Simulation summary

crystal & space group & system & functional & SOC-included HSE06 gap of the input bands [eV] \\
\hline
KNaGa2Sb8 & Pmn21, orthorhombic & temperature: 600, bands: hse06, carriers: electrons, doping: 19 & r2SCAN's bands fitted to HSE06's (with spin-orbit coupling) & 0.68 \\
GeSbTe & Pnna, orthorhombic & temperature: 600, bands: hse06, carriers: electrons, doping: 19 & r2SCAN's bands fitted to HSE06's (with spin-orbit coupling) & 0.61 \\
Ag3CuSi2Te6 & P-1, triclinic & - & r2SCAN's bands fitted to HSE06's (with spin-orbit coupling) & 1.15 \\
AgCu3O2 & I4132 & temperature: 600, bands: hse06, carriers: holes, doping: 19 & r2SCAN's bands fitted to HSE06's (with spin-orbit coupling) & 1.56 \\
PbSnGe2Te4 & R3m & temperature: 600, bands: hse06, carriers: electrons, doping: 19 & r2SCAN's bands fitted to HSE06's (with spin-orbit coupling) & 0.45 \\
SnAs2 & Pbam & temperature: 900, bands: hse06, carriers: holes, doping: 19 & r2SCAN's bands fitted to HSE06's (with spin-orbit coupling) & 0.88 \\
Hg2As3P & C2, monoclinic & - & r2SCAN's bands fitted to HSE06's (with spin-orbit coupling) & 0.60 \\
LaY3Rh3PtSbTe3 & R3m, rhombohedral & temperature: 600, bands: hse06, carriers: holes, doping: 19 & r2SCAN's bands fitted to HSE06's (with spin-orbit coupling) & 0.66 \\